Simulation summary

Compound  Space group  System  Theory  Remark  Result
H₂(ads) on θ-CuAl₂(001) (Al-term., 7.5 I/nm² preadsorbed)  -  A = 1.46 nm²  rev-vdW-DF2  the surface itself rearranges; may include a further rebuilding of the surface  sum of net atomic Bader charges over the adsorbate -0.01 e; Δφ on adsorption 0.00 eV; largest harmonic frequency of the adsorbed species 4271 1/cm
porous organosilicate glass (SiCOH) with two methyl groups to three Si (modelled as Si27C18O45H54)  -  reaction Si-CH3 + HBr → Si-Br + CH4 of one molecule with one Si-CH3 bond, lowest found in a search over such bonds  PBE0-D3(BJ) on r²SCAN+rVV10 geometries  barely checked against measurements; the glass is a bond-switching model; probably about 0.2 eV too low, to judge by coupled cluster on molecules  transition-state energy relative to the gas-phase molecule and pristine glass 1.28 eV
adsorbed N₂ on Ru(0001) bearing 0.6 preadsorbed 4-isopropyltoluene (p-cymene) molecules per nm²  -  1.59 nm² cell, cymene: p-cymene  rev-vdW-DF2  this method missed its lab check on clean surfaces; the clean surface's cell may differ in width  adsorption energy relative to that on the clean surface (positive = destabilized) -0.01 eV
amorphous gallium-zinc oxide (1:5 Ga:Zn)  -  O atom (bonded to 2 Ga and 1 Zn; 2.99 Å from the defect) at an O vacancy holding two H (charge 0; as two H on metals; the missing O was bonded to 2 Ga and 1 Zn; nearest metals Ga at 1.8 Å, Zn at 2.0 Å, Ga at 2.8 Å, Zn at 3.2 Å and Zn at 3.3 Å)  r2SCAN  such values missed their lab check; a learned potential made the glass; includes a lasting rearrangement of the glass  oxygen-17 quadrupolar coupling C_Q 5.69 MHz; EFG asymmetry parameter η 0.61
the reaction Ir(cyclo[CCHCHCHCH])* → Ir* + cyclo[CCHCHCHCH]* on Si-terminated IrSi(011) (axes b < a < c) precovered with 15.3 Si per nm²  -  1.57 nm² cell  RPBE//rev-vdW-DF2  the surface itself rearranges; an adsorbed state may be short-lived; the saddle has no imaginary mode on a rigid slab; the layer is metastable  activation barrier for the back reaction starting from separately adsorbed products 1.59 eV
gaseous SbF5  -  name: antimony pentafluoride  G0W0@ωB97X-D3(BJ)//ωB97X-D3(BJ)  not checked against measurements  EB of occupied level 2 (numbered from the HOMO, degenerate levels grouped) 16.3 eV; EB of occupied level 3 (numbered from the HOMO, degenerate levels grouped) 16.8 eV; EB of occupied level 4 (numbered from the HOMO, degenerate levels grouped) 17.4 eV; EB of occupied level 5 (numbered from the HOMO, degenerate levels grouped) 18.8 eV; EB of occupied level 6 (numbered from the HOMO, degenerate levels grouped) 22.1 eV; EB of occupied level 7 (numbered from the HOMO, degenerate levels grouped) 37.4 eV
amorphous Hf2Si2O5N2  -  reaction Si-N + HBr → Si-Br + H-N of one molecule with one Si-N bond, at one 1.75 Å bond picked for a low transition state and as typical, with the attacked Si bonded to 2 O and 2 N, and the leaving N to 3 Si at angles of 110° and 120° to the bond  r²SCAN on r²SCAN+rVV10 geometries  the same calculation in r2SCAN+rVV10 missed its lab check on reaction energies; a learned potential made the glass; other bonds change too; the search is unsure in glasses with a metal; the attacked bond doesn't fully break  reaction energy relative to the gas-phase molecule and the pristine glass (negative = exothermic) 1.33 eV
amorphous In-Zn oxide (In:Zn = 1:2)  -  O atom (bonded to 1 In and 3 Zn; 4.00 Å from the defect) at an O vacancy holding one H (charge -1; as H on metal; the missing O was bonded to 2 In and 2 Zn; nearest metals Zn at 1.9 Å, In at 1.9 Å, Zn at 2.4 Å, In at 2.6 Å and Zn at 3.0 Å)  r2SCAN  not checked against measurements; a learned potential made the glass; it may ionize in a larger cell; metals trap two of the electrons, and in HSE06 such forms are almost never as stable as charge +1; without the cell's charged background, about 0.2 eV higher per unit of positive charge; with the core hole its sign may differ  initial-state O 1s core-level shift (CLS) from the mean O binding energy in the defect-free film -0.19 eV; initial-state contribution to the O 1s binding energy shift, referenced to the same atom with no defect present -0.04 eV
disilicon dinitride oxide  Cmc2₁  Al-on-Si substitution adjacent to a F-on-O substitution, charge -1, spin 1/2, about C1 symmetry, nucleus: Si with 3 N at 1.75 to 1.78 Å and 1 F at 1.93 Å, with the most spin  r²SCAN on HSE06 geometries  this charge is never the stable one  spin density integrated over the atom's Voronoi cell 0.437 electrons
amorphous indium-zinc oxide (2:1 In:Zn)  -  In atom (bonded to 6 O at 2.07 to 2.33 Å), pristine, quenched model 6  r²SCAN with semicore states  such values missed their lab check, which had only other elements; a learned potential made the glass  nuclear quadrupole interaction constant C_Q(¹¹⁵In) 202 MHz
reaction MoCp2Cl2* → MoCp2Cl* + Cl* on Mo(110) precovered with 6.8 Cl per nm²  -  A = 1.75 nm²  rev-vdW-DF2  this method missed its lab check on clean surfaces' barriers; an adsorbed state may be short-lived; no saddle, as the path falls straight to the products  forward barrier on the proposed reaction coordinate, measured from the adsorbed reactant 0.24 eV
amorphous indium-gallium oxide (3:1 In:Ga)  -  O atom (bonded to 3 In; to 3 In and 1 Ga without the defect; 2.95 Å from the defect) at an O vacancy holding one H (charge +1; as H on metal; the missing O was bonded to 4 In; nearest metals In at 2.2 Å, In at 2.4 Å, In at 2.6 Å, In at 2.7 Å and Ga at 2.9 Å)  LAK on r²SCAN geometries  such values missed their lab check; a learned potential made the glass  oxygen-17 quadrupolar coupling C_Q -2.87 MHz
elementary step CH₃N(C)CH₂CHCH₂* + * → CH₃N(C)CH₂CCH₂* + H* on Ni(111)  -  -  harmonic transition-state theory on rev-vdW-DF2  this method missed its lab check on barriers  200 °C forward rate constant, log10(k/s⁻¹) 7.4; 300 °C forward rate constant, log10(k/s⁻¹) 8.5; 400 °C forward rate constant, log10(k/s⁻¹) 9.2; common logarithm of the rate constant of the back reaction in s⁻¹ per site, at 300 °C and unit coverages 8.0
reaction ScCp2Cl* → Sc(cyclo[CCHCHCHCH])CpCl* + H* on Al/Sc-terminated Al3Sc(111) precovered with 2.5 (Cp) per nm²  -  A = 2.03 nm²  harmonic transition-state theory on optB88-vdW//rev-vdW-DF2  the same calculation in rev-vdW-DF2 missed its lab check on clean surfaces' barriers; the surface itself rearranges; any barrier to entering the layer is left out; may be too fast, as any rise to the separated fragments isn't counted  log10 of the reactive sticking coefficient at 300 °C, neglecting site blocking by the layer -4.4
interstitial H in amorphous In-Sn oxide (In:Sn = 5:1)  -  mean over samples  HSE06 (relaxed in HSE06) + transition-state theory with r²SCAN prefactors  a learned potential made the glass; the activation energy is too high, to judge by measurements on In-Ga-Zn oxides  effective activation energy of defect diffusion, charge state +1, 100 to 400 °C 1.30 eV
Fe adatom on W(211)  -  -  PBEsol  -  energy change on exchange with a surface atom 0.796 eV
transition state for the gas-phase ligand-exchange reaction SnH₂(CH₃)₂ + BH₃ → SnH₃(CH₃) + BH₂CH₃  -  reaction path with spin multiplicity 1  ωB97X-D3(BJ)  -  r_Sn–C (breaking bond) 2.23 Å; MBO(Sn–C) for the breaking bond 0.70; r_B–H (breaking bond) 1.21 Å; MBO(B–H) for the breaking bond 0.83; r(Sn–H) for the bond being formed 2.31 Å; MBO(Sn···H) for the bond being formed 0.12
the first intermediate in the aqueous cleavage of the Zr-O bond of Zr(OH)3-OZr(OH)3 (a cluster model of ZrO2) by HF2⁻  -  2 further explicit waters, etchant at 1 mol/L, a path on which the metal first binds the new group; at this point: with the bond whole and a new group other than water on the metal  ωB97M-V/SMD//B3LYP-D4  -  Zr–O(leaving group) Wiberg bond index 0.88; charge of the central Zr in Knizia's intrinsic atomic orbital scheme 1.78 e; intrinsic atomic orbital (IAO) charge of the departing oxygen -0.83 e; Wiberg bond order (WBO) of the new zirconium–fluorine bond 0.60
platinum dialuminide  Fm3̄m  I in an interstitial position, minimum-energy configuration, I_Pt plus kicked-out Pt, I coordination 8 Al + 1 Pt, off-lattice host Pt, I2(g) as the I reservoir  PBEsol on rescaled r²SCAN geometries  not checked against measurements; the lowest interstitial has a host atom off its site, which may take a high barrier to reach; in the undisturbed crystal it would dissolve less, bind to vacancies much more strongly and perhaps move faster  E_sol (no ZPE) 1.76 eV; ZPE-corrected solution energy (ZPE from r2SCAN) 1.78 eV
ferroelectric lithium metaniobate  R3c  Er-on-Nb substitution  DD-RSH-CAM  this charge state isn't settled  r_min(Er–O), charge state q = +4 2.06 Å; off-center displacement of Er (charge state +4) 0.40 Å; r_min(Er–O), charge state q = +3 2.08 Å; off-center displacement of Er (charge state +3) 0.34 Å; r_min(Er–O), charge state q = +2 2.09 Å; off-center displacement of Er (charge state +2) 0.27 Å
gas-phase dissociative electron attachment e⁻ + Hf(OMe)4(NMe3) → Hf(OMe)3(NMe3) + OCH3⁻  -  -  PBE0-D3(BJ)//ωB97X-D3(BJ)  not checked against measurements  minimum energy thermochemically required for the reaction at 0 K 3.54 eV
amorphous Ga-Zn oxide (Ga:Zn = 1:1)  -  O atom (bonded to 1 Ga and 2 Zn; 3.79 Å from the defect) at interstitial H (charge -1; as a hydroxyl; nearest metals Zn at 2.4 Å, Zn at 2.4 Å, Zn at 2.5 Å, Zn at 2.6 Å and Ga at 2.7 Å)  r2SCAN  not checked against measurements; a learned potential made the glass; metals trap two of the electrons; includes a lasting rearrangement of the glass; without the cell's charged background, about 0.2 eV higher per unit of positive charge; with the core hole its sign may differ  initial-state O 1s core-level shift (CLS) from the mean O binding energy in the defect-free film -0.28 eV; initial-state contribution to the O 1s binding energy shift, referenced to the same atom with no defect present 0.06 eV
H diffusion along the coincidence interface of Ru(0001) with β-Si3N4(0001)  -  near-coincidence 25:3 cell, rotated through 30°, Si₃N₄ layer under 2.6% and 2.6% in-plane strain  RPBE  the same calculation in r2SCAN missed its lab check; an idealized interface  ΔE_seg (reference: most stable solute site in bulk Ru, negative = segregation favored) -0.63 eV
OsAl  Pm3̄m  unsupported (111) film with a thickness of 1.82 nm, made, 21 atomic planes, top and bottom surfaces terminated by aluminum  RPBE on rescaled r²SCAN geometries  -  N(EF) 0.824 states/(eV atom)